Simulation summary

scalar-relativistic Hartree-Fock gives an isolated pair of neutral Nb and Sb atoms (lowest electronic state found, spin-unrestricted) (remark: unlike r2SCAN's) a net number of unpaired spins (0.35 Å apart) of 4, a net number of unpaired spins (0.4 Å apart) of 4, a net number of unpaired spins (0.45 Å apart) of 4, a net number of unpaired spins (1.2 Å apart) of 2, a net number of unpaired spins (1.4 Å apart) of 4 and a net number of unpaired spins (2 Å apart) of 4.
HSE06-D3(BJ)//r2SCAN+rVV10 predicts that the reaction [C6H5N]H* + Hf(NMe2)4 → [C6H5N]Hf(NMe2)3* + HNMe2 (Hf(NMe2)4 = tetrakis(dimethylamido)hafnium) at a full inhibitor layer of aniline (bound by aniline + OH* → C6H6N* + H2O; 3.9 per nm²) on amorphous Ta₂O₅ with 4.7 OH/nm² (lateral cell area: 1.27 nm²) (remark: not checked against measurements; one patch of a glass that a learned potential made; the slab has a lower form) has a reaction energy (from the separated reactants to the separated products) of 0.32 eV.
r²SCAN predicts that W migration by the interstitial mechanism in monoclinic HfO2 (P21/c) (path: the lowest for long-range travel along one line, charge +2) (remark: a change of spin could lower the barrier; a rival form or path lies close; a doubtful electronic state; not checked against measurements) has a migration barrier at a hydrostatic volume change of -1.5% of 2.988 eV, a migration barrier at a hydrostatic volume change of +1.5% of 2.831 eV, a migration barrier at -2% biaxial strain in the (001) plane of 3.310 eV, a migration barrier at +2% biaxial strain in the (001) plane of 2.518 eV, a migration barrier at -1% strain under uniaxial stress along [100] of 2.913 eV and a migration barrier at +1% strain under uniaxial stress along [100] of 2.909 eV.
scalar-relativistic MP2 gives a single gas-phase pair of neutral F and Br atoms (head-on approach along the lowest potential curve found, at the stated c.m. energy) (remark: not checked against measurements) a distance of closest approach (at 1000 eV) of 0.4297 Å and a distance of closest approach (at 3000 eV) of 0.2807 Å.
HSE06 at r2SCAN's lattice predicts that a defect pair of phosphorus on the silicon site and a missing silicon atom in low quartz (silicon(IV) oxide) (charge -3, C1 symmetry, local vibrational mode: the 2nd highest of 2 found about its light atoms, mainly a stretch of O-P, in a phonon gap) (remark: its lab check passed, but had no case like this; further local modes may be missing) has a harmonic wavenumber of 983 cm-1.
r2SCAN+rVV10 gives wurtzite AlN co-doped with Be (25% of cation sites) and Ge (25% of cation sites) (unstressed single-domain crystal, disorder represented by a single Al₂₄Be₁₂Ge₁₂N₄₈ quasirandom cell) (remark: not checked against measurements) an elastic constant C11 of 392 GPa, an elastic constant C12 of 123 GPa, an elastic constant C13 of 94 GPa, an elastic constant C33 of 404 GPa and an elastic constant C44 of 118 GPa.
HSE06 gives boron on the oxygen site in cubic yttrium sesquioxide (Ia-3) (using elemental reference phases for the atomic chemical potentials) (remark: not checked against measurements) a formation energy with Fermi level in mid gap of 5.45 eV, a most stable charge with Fermi level in mid gap of 4 e, a formation energy with Fermi level at valence band top (charge +4) of -5.86 eV, a formation energy with Fermi level at valence band top (charge +3) of -2.92 eV, a formation energy with Fermi level at valence band top (charge +2) of 0.63 eV and a formation energy with Fermi level at valence band top (charge 0) of 9.16 eV.
HSE06 gives Zr on Ga's site in CuAu-ordered GaAlAs2 (P-4m2) (an ordered alloy, with the pure elements as reservoirs) (remark: a hybrid suits this metal reservoir poorly; not checked against measurements) a formation energy with Fermi level in mid gap of 0.59 eV, a most stable charge with Fermi level in mid gap of 1 e, a formation energy with Fermi level at valence band top (charge +1) of -0.34 eV and a formation energy with Fermi level at valence band top (charge 0) of 0.87 eV.
rev-vdW-DF2//r2SCAN+rVV10 predicts that the reaction MoCp2H2 → MoH(C5H5)2* + H* (MoCp2H2 = bis(cyclopentadienyl)dihydridomolybdenum) at a full inhibitor layer of aniline (bound by aniline → C6H6N* + ½ H2; 2.0 per nm²) on clean W(110) (lateral cell area: 1.48 nm²) (remark: not checked against measurements; a spectator ligand has slipped on or left its metal; from a constrained structure, not a true saddle) has a transition-state energy (relative to the separated reactants) of 0.23 eV, an activation barrier (from the adsorbed state) of 1.32 eV and a shift of the transition-state energy by the inhibitor (inhibited less uninhibited surface, each at its best site) of 4.71 eV.
r2SCAN+rVV10 gives the reaction HfCp(NMe2)3 → C11H22HfN3* + H* (by C-H scission; HfCp(NMe2)3 = (cyclopentadienyl)tris(dimethylamido)hafnium) at a full inhibitor layer of pyridine (bound by pyridine → C5H4N* + ½ H2; 4.7 per nm²), less one molecule per cell, on clean Cu(111) (lateral cell area: 1.48 nm²) a reacting C-H distance at the transition state of 2.04 Å, a reacting H-Cu distance at the transition state of 1.82 Å and a reacting C-Cu distance at the transition state of 2.99 Å.
optB88-vdW//rev-vdW-DF2 predicts that AlCpI adsorbed on Al-terminated θ-CuAl2(001) (remark: the same calculation in rev-vdW-DF2 missed its lab check) has a formation energy (against Al(s), CH4(g), HI(g) and H2(g)) of 3.39 eV.
harmonic transition-state theory on RPBE//rev-vdW-DF2 gives the surface reaction CH₂CH_ads → C₂H₂_ads + H_ads on single-crystal Rh(111) a log10 of the forward rate constant in s⁻¹ (200 °C) of 10.8, a log10 of the forward rate constant in s⁻¹ (300 °C) of 11.1, a log10 of the forward rate constant in s⁻¹ (400 °C) of 11.4 and a log10 of the backward rate constant in s⁻¹ (300 °C, per site at unit coverages) of 7.4.
r2SCAN+rVV10 gives a lone Co atom on free-standing graphene with a single C vacancy, strained by +2% biaxially (landing site, 71 atoms in the sheet supercell) a work function (on the atom's side) of 4.25 eV.
r2SCAN with HSE06 band edges predicts that molybdenum on the aluminum site in yttrium aluminum garnet (Y₃Al₅O₁₂) (at the 16a Wyckoff position, CN = 6 (O), d_avg = 1.92 Å, growth conditions most favourable for incorporation, Δμ(Mo) = -0.06 eV, Δμ(Al) = -3.56 eV, zero = pure element) (remark: not checked against measurements) has a formation energy with Fermi level at valence band top (charge +2) of -5.24 eV, a formation energy with Fermi level at valence band top (charge +1) of -2.56 eV, a formation energy with Fermi level at valence band top (charge 0) of 1.07 eV and a formation energy with Fermi level in mid gap of 0.56 eV.
r2SCAN+rVV10 gives a C atom (bonded to O and S, and to 3 Ru of the surface) of intact adsorbed COS on Ru(0001) with a quarter monolayer of atomic oxygen adsorbed at hcp hollows in a (2×2) arrangement (coverage 0.99 × 10¹⁴ cm⁻²) (remark: partly dissociated, with a bond stretched by over 18%; at best metastable, as a reacted form is lower) a bond length C-O of 1.25 Å, a bond length C-S of 1.84 Å, a shortest bond length C-Ru (to the surface) of 2.02 Å, a longest bond length C-Ru (to the surface) of 2.45 Å and a height above the adsorbate-free surface's top heavy atom of 0.4 Å.
RPBE//rev-vdW-DF2 gives the reaction Ti(N(CH3)2)Cl2* → TiCl2* + N(CH3)2* on Si/Ti-terminated C54-TiSi2(131) (axes a < b < c) (remark: this method puts whole depositions too far uphill) a reaction energy (each species adsorbed separately) of 0.06 eV.
HSE06 gives interstitial fluorine in monoclinic gallium sesquioxide (ground-state configuration along the migration path) (remark: not checked against measurements) a lowest principal value of the elastic dipole (positive if it expands the crystal) (charge -1, Fermi level at the valence band top) of 8.3 eV, a middle principal value of the elastic dipole (positive if it expands the crystal) (charge -1, Fermi level at the valence band top) of 10.4 eV and a highest principal value of the elastic dipole (positive if it expands the crystal) (charge -1, Fermi level at the valence band top) of 15.1 eV.
r2SCAN+rVV10 predicts that perovskite SrTiO₃:La,Al (1 La_Sr + 1 Al_Ti per 4 f.u.) (lowest arrangement found, (111) film at +2% biaxial strain, space group P1, pseudocubic axes a ≤ b ≤ c) (remark: this method missed its lab check; functionals disagree on how polar it is; for one orientation of the dopants; the cell is polar, so this may be a frozen ferroelectric's response; r2SCAN+rVV10 missed a lab check of how strain shifts anatase's soft mode; omits the quantum motion that keeps real SrTiO3 non-polar) has a soft-mode frequency along a of 68 cm-1, a soft-mode frequency along b of 68 cm-1, a soft-mode frequency along c of 128 cm-1, a soft-mode share of the ionic permittivity along a of 0.19, a soft-mode share of the ionic permittivity along b of 0.12 and a soft-mode share of the ionic permittivity along c of 0.40.
r²SCAN predicts that a free-standing 0.43 nm thick (0001) film of hexagonal tungsten monocarbide (WC) (P-6m2) (3 atomic planes thick, tungsten outermost on each side) (remark: not checked against measurements) has an excess energy over the bulk crystal (0 K, surplus atoms referred to W metal) of 1.066 eV/atom and an excess energy per nominal surface area (0 K, surplus atoms referred to W metal) of 3.48 J/m².
PBEsol ΔSCF on r2SCAN+rVV10 geometries predicts that a surface Co atom (bonded to 7 Si, and to Cl of the adsorbate; 0.5 Å below the adsorbate-free surface's top heavy atom) beside reacted ZrCl4 (split into Cl3Zr (on Co and Si) and Cl (on Co and Si)) on bare CoSi2(111), ending in a Si-Co-Si trilayer (coverage 0.91 per nm²) (remark: its lab check passed, but had no case like this; its calibration, in a metal, may not carry over; other products may be lower) has a core-level Co 2p3/2 binding energy (from the Fermi level, calibrated to one measured line) of 778.34 eV.
binary-encounter-Bethe (BEB) theory on Hartree-Fock orbitals with an ωB97M-V threshold gives gaseous AsOBr2 (name: dibromooxoarsenic) (remark: not checked against measurements; its ionization threshold is unsure) a total electron-impact ionization cross section at 100 eV of 11.1 Å², a total electron-impact ionization cross section at 200 eV of 8.58 Å², a total electron-impact ionization cross section at 500 eV of 4.93 Å² and a total electron-impact ionization cross section at 1000 eV of 2.96 Å².
HSE06 gives O vacancy with added N near the amorphous SiO₂/amorphous InGaZnO₄ interface (1.2 angstroms inside the InGaZnO₄ (amorphous) from interface 2) (remark: one site in one model; includes a wider rearrangement of the stack; not checked against measurements) a binding energy (positive if bound) relative to a free N atom (charge +1 before and after) of 2.93 eV.
LAK on r2SCAN geometries gives an O atom (bonded to 4 In; 2.78 Å from the defect) at interstitial H (charge -1; as a hydroxyl; nearest metals In at 2.6 Å, In at 2.8 Å, In at 2.8 Å, In at 2.9 Å and Ga at 3.0 Å) in amorphous In-Ga oxide (In:Ga = 3:1) (remark: such values missed their lab check; a learned potential made the glass; the structure isn't a minimum in HSE06; it may ionize in a larger cell; metals trap two of the electrons, and in HSE06 such forms are almost never as stable as charge +1; includes a lasting rearrangement of the glass) a quadrupole coupling C_Q of ¹⁷O of 2.07 MHz.
detailed balance with unit sticking on rev-vdW-DF2 gives Si₂Cl₆ on the Si-terminated (111) surface of NiSi₂ (remark: this method missed its lab check on binding energies) a log10 of the desorption rate constant in s⁻¹ (200 °C) of 12.4, a log10 of the desorption rate constant in s⁻¹ (300 °C) of 13.1 and a log10 of the desorption rate constant in s⁻¹ (400 °C) of 13.6.
PBEsol gives wurtzite GaN with Mg on 8.33% of the cation sites and Hf on 8.33% of the cation sites (stress-free, one quasi-random Ga40Mg4Hf4N48 cell) (remark: not checked against measurements) a longitudinal sound speed along c at open circuit of 7.11 km/s.
B3LYP-D4/C-PCM with no outer waters predicts that the aqueous species Cu(C₂O₄)(OH)²⁻ (linear, singlet, ligand bound by 1 carboxyl O; ligand, in any protonation state: oxalate) has a O-H bond length of the most positive H of 0.969 Å, a zero-point energy of 96.9 kJ/mol and a coordination number of Cu of 2.
optB88-vdW//rev-vdW-DF2 predicts that CH3CH adsorbed on Ni-terminated δ-Ni2Si(100) (axes b < a < c) (remark: the same calculation in rev-vdW-DF2 missed its lab check) has a formation energy (against CH4(g) and H2(g)) of 1.49 eV.
r²SCAN predicts that oxygen interstitial migration in hexagonal Ti₂AlC (P6₃/mmc) (remark: not checked against measurements; reaching this path from the most stable site may cost more) has a migration barrier for diffusion in three dimensions (without zero-point energy) of 4.50 eV and a migration barrier for diffusion in three dimensions (with zero-point energy) of 4.51 eV.
LC-ωPBE-D3(BJ)/SMD//B3LYP-D4 with no outer waters predicts that the aqueous conversion of [FeF(OH)(H2O)4] (octahedral, quintet) to [FeF(OH)(H2O)2] (tetrahedral, quintet) (liquid water as the balancing species) (remark: not checked against measurements) has a standard Gibbs energy change at 25 °C of -12.6 kJ/mol.
ωB97X-D3(BJ) gives gaseous AlCl2(NEt2)⁻ (doublet, anion of: dichloro(diethylamido)aluminium) a zero-point energy of 3.856 eV.
HSE06 at r2SCAN's lattice predicts that a vacancy of C next to interstitial H in 4H-SiC (P63mc) (4H polytype, charge 0, Cs symmetry) has a bond length H-Si (the shortest at the defect, 96-site cell, one k-point) of 1.593 Å.
r²SCAN predicts that tetragonal SrAu₂Sn₂ (P4/nmm) (geometry optimized at the r²SCAN level) has a ballistic conductance per area (across the (001) plane) of 0.350 ×10¹⁵ S/m², a ballistic conductance per area (across the (100) plane) of 0.525 ×10¹⁵ S/m², a ballistic conductance per area (across the (110) plane) of 0.510 ×10¹⁵ S/m², a ballistic conductance per area (across the (101) plane) of 0.514 ×10¹⁵ S/m² and a ballistic conductance per area (across the (111) plane) of 0.505 ×10¹⁵ S/m².